At the r²SCAN-D4/SMD//B3LYP-D4 with 12 explicit outer waters level, the anation of [Fe(H2O)6]³⁺ by H2NSO3⁻ in aqueous medium to yield [Fe(H2NSO3)(H2O)5]²⁺ and H2O (ligand, in any protonation state: sulfamate) (remark: the same calculation in ωB97M-V/SMD missed its lab check; the method's mean absolute error on like measurements is 1.9 log units) shows a log10 of the binding constant at 25 °C of -0.1.

At the transition-state theory on RPBE//r²SCAN+rVV10 level, the reaction BH2* → BH* + H* (decomposition of an adsorbed fragment; the group's H moves to a surface Ge atom that is three or more bonds from its site, and its B atom bonds to a surface Ge atom that is bonded to its site) at the two atoms of one dimer (Ge-BH2 and Ge-H) on otherwise clean Ge(001)-2×1 with in-plane strain ε∥ = +1.5% (2.64 nm² surface cell) (remark: r2SCAN+rVV10 missed its lab check on barriers; the surface rearranged as it relaxed) shows a log10 of the rate constant of crossing the barrier in s⁻¹ (300 °C) of -1.2, a log10 of the rate constant of crossing the barrier in s⁻¹ (400 °C) of 0.9 and a log10 of the rate constant of crossing the barrier in s⁻¹ (500 °C) of 2.5.

According to r²SCAN+rVV10, GaN in the flat-layer P6_3/mmc-type hexagonal structure (planarity imposed), cation sites 18.8% occupied by Ti and 6.25% vacant for charge neutrality (zero stress, one Ga36Ti9N48 special quasirandom structure (SQS)) (remark: not checked against measurements) has an energy relative to the wurtzite phase of 272.8 meV per formula unit.

According to ωB97M-V without VV10//ωB97X-D3(BJ), gaseous CoMe(CO)3 (name: tricarbonyl(methyl)cobalt) (remark: a ground state's spin is unsure) has a dipole moment of 0.53 D.

According to r²SCAN ΔSCF on r²SCAN+rVV10 geometries, a C atom (bonded to 3 H and C; 2.2 Å above the adsorbate-free surface's top heavy atom) of intact adsorbed iPrOH on dried amorphous SiO2 surface with strained, exposed Si and a free OH density of 1.4 nm⁻² (adsorbed at a surface density of 0.69 × 10¹⁴ per cm²) (remark: its lab check passed, but had no case like this; one small patch, and a learned potential made the glass; the surface is metastable, as it has a lower form; at best metastable, as a reacted form is lower) has a core-level C 1s binding energy (from the vacuum level of the adsorbate-free surface, calibrated to one measured line) of 291.97 eV.

According to r2SCAN, the antiphase boundary on (110) in RuSi in Pm-3m (with a shift of 1/2[1-11], after sliding sideways from the ideal structure) (remark: this method missed its lab check) has a fault energy of 262 mJ/m².

According to RPBE, interstitial helium (He_i) diffusion in Mo (molybdenum) (path: the lowest for long-range travel) (remark: the same calculation in PBEsol missed its lab check) has a lowest principal value of the saddle's elastic dipole less the ground state's orientation average (positive if it expands the crystal) of -1.1 eV, a middle principal value of the saddle's elastic dipole less the ground state's orientation average (positive if it expands the crystal) of 1.1 eV and a highest principal value of the saddle's elastic dipole less the ground state's orientation average (positive if it expands the crystal) of 1.2 eV.

According to r2SCAN, an O atom (bonded to 2 In and 1 Ga; 3.83 Å from the defect) at interstitial H (charge -1; as H on metal; nearest metals Ga at 1.8 Å, In at 1.9 Å, In at 2.7 Å, Ga at 2.9 Å and Ga at 3.4 Å) in amorphous In-Ga oxide (In:Ga = 1:2) (remark: such values missed their lab check; a learned potential made the glass; usually not the lowest form at this charge) has a quadrupole coupling C_Q of ¹⁷O of 5.86 MHz and a field-gradient asymmetry η of 0.32.

According to PBE0-D3(BJ)//ωB97X-D3(BJ), the gas-phase dissociative electron attachment e⁻ + Sn(NHMe)(NEtMe) → Sn(NHMe) + NEtMe⁻ (remark: not checked against measurements) has a thermochemical threshold energy at 0 K of 2.01 eV.

At the r²SCAN with spin–orbit coupling + Boltzmann transport with a constant mean free path level, HfOs2 in P63/mmc (r2SCAN structure) (remark: the same calculation in r2SCAN missed its lab check) shows an ordinary weak-field Hall coefficient at 295 K (negative if electron-like) (field along a) of -2.78 ×10⁻¹⁰ m³/C, an ordinary weak-field Hall coefficient at 295 K (negative if electron-like) (field along c) of -3.29 ×10⁻¹⁰ m³/C and an ordinary weak-field Hall coefficient at 295 K (negative if electron-like) (averaged over directions) of -2.95 ×10⁻¹⁰ m³/C.

At the LAK on r²SCAN geometries level, P63mc 4H-SiC with 1.56% substitution of C by Sb (7.6×10²⁰ cm⁻³) (ordered array of neutral impurities on hexagonal (h) sites, 4 nearest-neighbor Si, pure host's r2SCAN lattice, local symmetry 3m, spin-orbit coupling neglected) (remark: not checked against measurements; another form is close in energy, and other methods may prefer it) shows a number of free electrons per dopant of 1.

According to rev-vdW-DF2//r²SCAN+rVV10, the reaction [CH3O]* + Hf(NMe2)4 → NMe2* + [CH3O]Hf(NMe2)3 (Hf(NMe2)4 = tetrakis(dimethylamido)hafnium) at a full inhibitor layer of trimethoxy(propyl)silane (bound by Si(nPr)(OMe)3 → SiC5H13O2* + CH3O*; 1.3 per nm²) on bare C54-phase TiSi2(001) (1.57 nm² supercell) (remark: not checked against measurements; the separated products may be too high; the slab has a lower form) has a reaction energy (from the separated reactants to the separated products) of 0.31 eV.